Computed values

[DFT (r2SCAN)] YAuGa in Imm2: elastic constant (C44) = 51.8 GPa, elastic constant (C55) = 63.6 GPa, elastic constant (C66) = 46.1 GPa
[r2SCAN+U] ZrMoO4 in C2/m: elastic constant (C44) = 99.8 GPa, elastic constant (C55) = 89.8 GPa, elastic constant (C66) = 36.1 GPa, elastic constant (C15) = 9.2 GPa, elastic constant (C25) = 0.2 GPa, elastic constant (C35) = 0.0 GPa
[DFT (r2SCAN)] Y3Mg2Pd3 in P63/mcm: elastic constant (C11) = 103 GPa, elastic constant (C12) = 44.9 GPa, elastic constant (C13) = 44.6 GPa, elastic constant (C33) = 108 GPa, elastic constant (C44) = 17.5 GPa
[r2SCAN+U] SrLa2Fe2O7 in I4mm: elastic constant (C11) = 276 GPa, elastic constant (C12) = 95.3 GPa, elastic constant (C13) = 111 GPa, elastic constant (C33) = 265 GPa, elastic constant (C44) = 82.2 GPa, elastic constant (C66) = 84.3 GPa
[r2SCAN+rVV10] La4SnAsTe2 in P2/m: elastic constant (C11) = 102 GPa, elastic constant (C12) = 31.3 GPa, elastic constant (C13) = 44.3 GPa, elastic constant (C22) = 102 GPa, elastic constant (C23) = 44.6 GPa, elastic constant (C33) = 85.5 GPa
[DFT (r2SCAN)] Sr2AuSi in P21/m: elastic constant (C11) = 65.9 GPa, elastic constant (C12) = 22.3 GPa, elastic constant (C13) = 29.1 GPa, elastic constant (C22) = 99.9 GPa, elastic constant (C23) = 24.8 GPa, elastic constant (C33) = 64.3 GPa
[DFT (r2SCAN)] Cs3HS2O8 in C2/m: elastic constant (C11) = 36.9 GPa, elastic constant (C12) = 18.4 GPa, elastic constant (C13) = 14.8 GPa, elastic constant (C22) = 48.3 GPa, elastic constant (C23) = 15.4 GPa, elastic constant (C33) = 31.7 GPa
[DFT (r2SCAN)] NdPtGa in Pnma: elastic constant (C44) = 48.6 GPa, elastic constant (C55) = 17.6 GPa, elastic constant (C66) = 25.8 GPa
[r2SCAN+rVV10] Ho2Te3 in Fddd: elastic constant (C44) = 20.4 GPa, elastic constant (C55) = 30.3 GPa, elastic constant (C66) = 21.1 GPa
[DFT (r2SCAN)] Bi2O3(SeO4) in P1: elastic constant (C44) = 35.9 GPa, elastic constant (C55) = 25.2 GPa, elastic constant (C66) = 25.6 GPa, elastic constant (C14) = 0.2 GPa, elastic constant (C15) = -0.2 GPa, elastic constant (C16) = 8.1 GPa
[DFT (r2SCAN)] Sr2RhO3 in Immm: elastic constant (C11) = 150 GPa, elastic constant (C12) = 56.8 GPa, elastic constant (C13) = 57.0 GPa, elastic constant (C22) = 346 GPa, elastic constant (C23) = 65.3 GPa, elastic constant (C33) = 246 GPa
[r2SCAN+U] Nd3FeO6 in Cmc21: elastic constant (C44) = 50.0 GPa, elastic constant (C55) = 43.5 GPa, elastic constant (C66) = 44.6 GPa
[DFT (r2SCAN)] Y2Ir2Ag in Immm: elastic constant (C44) = 25.7 GPa, elastic constant (C55) = 44.2 GPa, elastic constant (C66) = 28.6 GPa
[DFT (r2SCAN)] CuInMo2O8 in C2/c: elastic constant (C44) = 53.1 GPa, elastic constant (C55) = 63.3 GPa, elastic constant (C66) = 28.0 GPa, elastic constant (C15) = 8.3 GPa, elastic constant (C25) = -3.1 GPa, elastic constant (C35) = 9.0 GPa
[DFT (r2SCAN)] LiPdIn2 in Fm-3m: elastic constant (C11) = 98.9 GPa, elastic constant (C12) = 72.3 GPa, elastic constant (C44) = 58.6 GPa
[DFT (r2SCAN)] CuAu6Al in I4/mmm: elastic constant (C11) = 181 GPa, elastic constant (C12) = 136 GPa, elastic constant (C13) = 140 GPa, elastic constant (C33) = 167 GPa, elastic constant (C44) = 39.4 GPa, elastic constant (C66) = 32.4 GPa
[DFT (r2SCAN)] HfTaAu in P4/nmm: elastic constant (C11) = 221 GPa, elastic constant (C12) = 132 GPa, elastic constant (C13) = 135 GPa, elastic constant (C33) = 256 GPa, elastic constant (C44) = 77.4 GPa, elastic constant (C66) = 97.1 GPa
[DFT (r2SCAN)] Sr2Cu(BO3)2 in C2/m: elastic constant (C44) = 39.7 GPa, elastic constant (C55) = 30.6 GPa, elastic constant (C66) = 11.6 GPa, elastic constant (C15) = 4.1 GPa, elastic constant (C25) = 1.5 GPa, elastic constant (C35) = 5.9 GPa
[DFT (r2SCAN)] Ca5MgS6 in C2/m: elastic constant (C11) = 120 GPa, elastic constant (C12) = 33.1 GPa, elastic constant (C13) = 38.1 GPa, elastic constant (C22) = 119 GPa, elastic constant (C23) = 37.8 GPa, elastic constant (C33) = 114 GPa
[DFT (r2SCAN)] LaAu8Al2 in P-1: elastic constant (C11) = 170 GPa, elastic constant (C12) = 95.8 GPa, elastic constant (C13) = 89.9 GPa, elastic constant (C22) = 157 GPa, elastic constant (C23) = 101 GPa, elastic constant (C33) = 148 GPa
[r2SCAN+U] Ba2FeF6 in Cmce: elastic constant (C44) = 24.1 GPa, elastic constant (C55) = 23.0 GPa, elastic constant (C66) = 23.1 GPa
[DFT (r2SCAN)] Ca2Au4Zn3Ga in P-4m2: elastic constant (C11) = 87.7 GPa, elastic constant (C12) = 68.2 GPa, elastic constant (C13) = 85.5 GPa, elastic constant (C33) = 95.4 GPa, elastic constant (C44) = 16.6 GPa, elastic constant (C66) = 11.0 GPa
[r2SCAN+rVV10] Sr5Ge2Te2 in Cmce: elastic constant (C11) = 76.8 GPa, elastic constant (C12) = 18.1 GPa, elastic constant (C13) = 18.1 GPa, elastic constant (C22) = 78.4 GPa, elastic constant (C23) = 20.7 GPa, elastic constant (C33) = 76.9 GPa
[r2SCAN+U] TlCrO3 in Pnma: elastic constant (C44) = 84.6 GPa, elastic constant (C55) = 98.0 GPa, elastic constant (C66) = 83.5 GPa
[r2SCAN+rVV10] C10H18BrNO4S in P21: elastic constant (C46) = 0.3 GPa
[DFT (r2SCAN)] La3NiRh in C2/m: elastic constant (C46) = 3.6 GPa
[DFT (r2SCAN)] In2CrS4 in Imma: elastic constant (C44) = 35.0 GPa, elastic constant (C55) = 33.5 GPa, elastic constant (C66) = 13.7 GPa
[DFT (r2SCAN)] Zr3ZnAl3 in C2/m: elastic constant (C44) = 119 GPa, elastic constant (C55) = 72.4 GPa, elastic constant (C66) = 81.2 GPa, elastic constant (C15) = 0.5 GPa, elastic constant (C25) = 7.9 GPa, elastic constant (C35) = -3.7 GPa
[DFT (r2SCAN)] CaIrIn2 in Pnma: elastic constant (C11) = 133 GPa, elastic constant (C12) = 73.5 GPa, elastic constant (C13) = 52.0 GPa, elastic constant (C22) = 125 GPa, elastic constant (C23) = 58.8 GPa, elastic constant (C33) = 104 GPa
[r2SCAN+rVV10] C16H12N2S2 in P21/m: elastic constant (C44) = 6.9 GPa, elastic constant (C55) = 18.2 GPa, elastic constant (C66) = 6.7 GPa, elastic constant (C15) = -11.5 GPa, elastic constant (C25) = -0.9 GPa, elastic constant (C35) = -7.1 GPa
[DFT (r2SCAN)] Sr4Ca3Pt2 in C2/m: elastic constant (C46) = -0.6 GPa
[DFT (r2SCAN)] zinc tantalate in Imm2: elastic constant (C44) = 80.0 GPa, elastic constant (C55) = 77.8 GPa, elastic constant (C66) = 33.0 GPa